Simulation summary

With r²SCAN, we obtain for PdAg3Au2 (space group P6/mmm) a density of states at the Fermi level with spin-orbit coupling of 0.29 per eV per atom. With r2SCAN+rVV10, we obtain for monoclinic Hf2MnNa2Se6 (space group C2/m) a splitting between the top valence band and the next same-spin band of 0.08 eV. With r²SCAN, we obtain for tetragonal Fe2RuTa (space group P4mm) a Ta spin moment magnitude (with SOC) of 0.28 Bohr magnetons, a Ru spin moment magnitude (with SOC) of 0.40 Bohr magnetons and a net spin magnetisation including spin-orbit coupling of 4.96 μB per formula unit. With r2SCAN+rVV10, we obtain for monoclinic BiBrMnSe2 (space group C2/m) a shortest Mn–Se bond length of 2.61 Å, a shortest Mn–Br bond length of 2.72 Å and a shortest Bi–Se bond length of 2.73 Å. Calculations on rhombohedral ordered Ta0.5Nb1.5P3O12 (space group R3) with r²SCAN yield a bandgap pressure coefficient α_P of 15.7 meV/GPa, a theoretical ∂E_g/∂(ln V) of -1.03 eV, a theoretical direct-gap volume deformation potential a_V of -0.91 eV, a relative change in magnetic moment per unit volumetric strain, (dM/M)/(dV/V) of 0.06 and a bulk modulus of elasticity of 65.9 GPa. With r²SCAN, we obtain for orthorhombic Au2CuHf2ScZn3 (space group Amm2) an interband ε_2 at 3 eV of 11 and an interband ε_2 at 5 eV of 9.3. Calculations on tetragonal Ag2CuIn (space group I-4m2) with r²SCAN yield an interband ε_2 at 0.5 eV of 30, an interband ε_2 at 0.75 eV of 12, an interband ε_2 at 1 eV of 7.5, an interband ε_2 at 1.25 eV of 4.8, an interband ε_2 at 1.5 eV of 3.9 and an interband ε_2 at 2 eV of 7.8. With r2SCAN+rVV10, we obtain for monoclinic Br8Cs2Hg3 (space group C2/m) an electron density-of-states effective mass of 0.61 m0, a CB effective density of states at 300 K of 1.2e+19 cm^-3, a splitting between the lowest and second-lowest conduction bands of 0.60 eV, an effective mass of holes of 3.0 m0, a hole density-of-states effective mass of 6.8 m0 and an effective density of states in the valence band at 300 K of 4.4e+20 cm^-3.